Computed values

bare copper(111), reaction Ru(EtCp)2 → Ru(EtCp)* + EtCp* (Ru(EtCp)2 = bis(ethylcyclopentadienyl)ruthenium) at a full inhibitor layer of benzenethiol (bound by PhSH → C6H5S* + ½ H2; 5.4 per nm²), 1.48 nm² cell / optB88-vdW//r2SCAN+rVV10 (remark: not checked against measurements; a surface atom is drawn up, over an unknown barrier; from a constrained structure, not a true saddle) / energy of the transition state with respect to the separated reactants: 2.79 eV / Ea from the adsorbed state: 3.61 eV / change in transition-state energy due to the inhibitor (inhibited − uninhibited, most favorable site on each): 3.02 eV
cubic InLi2Mg [Fm-3m] / DFT (r2SCAN) (remark: not checked against measurements) / Fermi surface area (both spin channels included): 26.3 Å⁻² / average Fermi velocity: 10.8 ×10⁵ m/s / DOS at EF: 0.287 states/(eV atom)
Si4O5N2 glass, one H2 molecule, at one cell's bottleneck, in a ring of 7 Si, 3 N and 4 O atoms, centred 2.16 Å from the nearest atom of the undisturbed glass, closest contact H to O 2.17 Å / transition-state theory on r2SCAN+rVV10 (remark: not checked against measurements; a learned potential made the glass; the top is approximate, as no saddle converged; uncertain by an order of magnitude or more; a real film may be far more permeable) / log_10 of the 25 °C dilute-gas permeability through that cell, expressed in mol s⁻¹ m⁻¹ Pa⁻¹: -26.3 / log_10 of the 200 °C dilute-gas permeability through that cell, expressed in mol s⁻¹ m⁻¹ Pa⁻¹: -21.5 / log_10 of the 400 °C dilute-gas permeability through that cell, expressed in mol s⁻¹ m⁻¹ Pa⁻¹: -19.1 / log_10 of the 900 °C dilute-gas permeability through that cell, expressed in mol s⁻¹ m⁻¹ Pa⁻¹: -16.5
corundum (Al2O3), Cu substitutional on Al, charge +1, spin 1/2, about C1 symmetry, nucleus: Al with 6 O at 1.84 to 1.96 Å, 2.81 Å from the atom with the most spin / DD-PBE0 on HSE06 geometries (remark: the isotropic part lacks core polarization) / isotropic component of the aluminum-27 hyperfine interaction: -7.68 MHz / axial part b of the aluminum-27 hyperfine interaction (A∥ = A_iso + 2b): 0.57 MHz
dissociation of adsorbed SiHCH3 into SiCH3* and H* on Si-terminated TaSi2(10-12) / r2SCAN+rVV10//rev-vdW-DF2 (remark: the same calculation in rev-vdW-DF2 missed its lab check; the surface itself rearranges) / forward activation barrier from the adsorbed reactant: 0.08 eV
TiRe [Pm-3m], r2SCAN structure / r2SCAN with spin–orbit coupling + Boltzmann transport with a constant relaxation time (remark: the same calculation in r2SCAN missed its lab check on Hall coefficients for a constant mean free path) / ordinary RH (295 K, B → 0): 1.28 ×10⁻¹⁰ m³/C
amorphous Si3N4 with 4.3 NH2 and 4.3 NH per nm², MoO2Cl2 adsorbed on a full inhibitor layer of methanesulfonic acid (bound by MeSO3H + NH2* → CH3SO3* + NH3; 3.4 per nm²), less one molecule per cell,, 1.16 nm² cell, gas at 10 Pa / transition-state theory on ωB97M-V//r2SCAN+rVV10 (remark: not checked against measurements; one patch of a glass that a learned potential made; the slab has a lower form; with estimated vibrations) / log10(θ) at adsorption-desorption equilibrium for the intact molecule, 400 °C, reactions ignored: -6.0
amorphous TiO2 with 4.1 OH per nm², reaction [C4H11O3P]* + Ru(tmm)(CO)3 → [C4H11O3P]Ru(tmm)(CO)2* + CO (Ru(tmm)(CO)3 = tricarbonyl(trimethylenemethane)ruthenium) at a full inhibitor layer of butylphosphonic acid (bound by BuPO3H2 + OH* → PC4H10O3* + H2O; 3.4 per nm²), 1.46 nm² cell / optB88-vdW//r2SCAN+rVV10 (remark: not checked against measurements; one patch of a glass that a learned potential made; the separated products may be too high) / energy of the separated products relative to the separated reactants: 0.62 eV
InGaZnO4 (amorphous, low density, 5.53 g/cm³), O atom (bonded to 2 Ga and 1 Zn; 3.97 Å from the defect) at an O vacancy (charge +2; the missing O was bonded to 2 In and 1 Ga; nearest metals In at 2.2 Å, Ga at 2.3 Å, In at 2.4 Å, In at 3.3 Å and Ga at 3.6 Å) / DFT (r2SCAN) (remark: such values missed their lab check; a learned potential made the glass) / nuclear quadrupole coupling constant C_Q of ¹⁷O: 5.94 MHz / η (EFG): 0.63
loss of OH from SnO(OH)2 to give SnO(OH) in the gas phase / B2GP-PLYP-D3(BJ)//ωB97X-D3(BJ) (remark: not checked against measurements) / BDE at 0 K: 3.02 eV
a single Rh adatom on Rh(111) under 3% of biaxial tension / DFT (PBEsol) (remark: the same calculation in r2SCAN+rVV10 missed its lab check on metal adatoms; functionals disagree on its spin) / energy change on adsorbing an isolated atom on the surface (negative if bound): -5.232 eV
Re_Zr defect in a free-standing 1T-ZrS2 monolayer / r2SCAN+rVV10 (remark: such values missed their lab check) / trap level Et − Ev (0/1−): 1.52 eV / trap depth Ec − Et (0/1−): 0.01 eV / ε(0/-1) − E_vac: -5.28 eV / trap level Et − Ev (1−/2−): 1.90 eV / trap depth Ec − Et (1−/2−): -0.37 eV / ε(-1/-2) − E_vac: -4.90 eV
gas-phase dissociative ionization e⁻ + CoMe(CO)3 → Co(CO)3⁺ + CH3 + 2 e⁻ / r2SCAN-D4//ωB97X-D3(BJ) (remark: not checked against measurements; a ground state's spin is unsure) / thermochemical reaction threshold ΔE(0 K): 9.49 eV
gas-phase dissociative electron attachment e⁻ + HfCpCl → HfCl + Cp⁻ / ωB97M-V//ωB97X-D3(BJ) (remark: not checked against measurements; a ground state's spin is unsure; spin-contaminated) / thermochemical reaction threshold ΔE(0 K): 2.85 eV
monoclinic HfO2, N in an interstitial position, charge 0, spin 1/2, about C1 symmetry, nucleus: N with 1 O at 1.39 Å and 3 Hf at 2.19 to 2.77 Å, part of the defect and with the most spin / hybrid DFT (HSE06) / ¹⁴N A-tensor eigenvalue of smallest magnitude: -11.6 MHz / intermediate-magnitude principal value of the ¹⁴N hyperfine tensor: -14.4 MHz / ¹⁴N hyperfine A-tensor eigenvalue with the largest absolute value: 102 MHz / core-polarization contribution to the ¹⁴N isotropic hyperfine coupling constant: -38.2 MHz
zincblende Si0.5Ge0.5 [F-43m], Si vacancy next to a P substitutional on Ge, an ordered alloy, charge 0, spin 1/2, about Cs symmetry, nucleus: Si with 4 Ge at 2.40 Å, 6.08 Å from the atom with the most spin / PBEsol on HSE06 geometries / N↑ − N↓ in the atom's Voronoi cell: 0.016 electrons